DFT results

Q: What does r2SCAN give for the (100) facet of MnAu2Ag (space group I-4m2, tetragonal) (4.0 Å film)?
A: The surface energy is 1.17 J/m2.

Task: estimate the LDA result for the (110) facet of B2CS (space group I-42d, tetragonal) (5.8 Å film) (remark: doubtful: it includes the strain energy of another functional's geometry).
Answer: surface energy 1.99 J/m2

Q: What does HSEsol give for the (100) facet of Pd6CuZn2 (space group Fmmm, orthorhombic) (8.0 Å film) (remark: doubtful: it includes the strain energy of another functional's geometry)?
A: The surface energy is 1.69 J/m2.

Task: estimate the HSE06 result for the (10-10) facet of AgAlO2 (space group P6_3/mmc, hexagonal) (5.0 Å film).
Answer: surface energy 0.77 J/m2

Task: estimate the PBEsol result for the (100) facet of Ca3Ag2 (space group P4/mbm, tetragonal) (4.0 Å film).
Answer: surface energy 0.75 J/m2

Task: estimate the HSE06 result for the (101) surface of Ti3FeIr2 (space group P4/mmm) (8.4 Å film) (remark: doubtful: it includes the strain energy of another functional's geometry).
Answer: surface energy 2.88 J/m2

Q: What does LDA give for the (100) facet of Cs2SnCl4Br2 (space group I4/mmm, tetragonal) (15.0 Å film) (remark: doubtful: it includes the strain energy of another functional's geometry)?
A: The surface energy is 0.15 J/m2.

Q: What does PBEsol give for the (100) facet of MgTiNi (space group P4/nmm, tetragonal) (6.0 Å film)?
A: The surface energy is 1.76 J/m2.